Calculated properties

At the r2SCAN+rVV10 level, CuPd2F11 in Ibam shows an E_f of -1.34 eV/atom.
According to HSE06, CdGa2SeS3 in P1 has a calculated direct band gap of 3.00 eV and a calculated E_gap with SO coupling of 2.96 eV.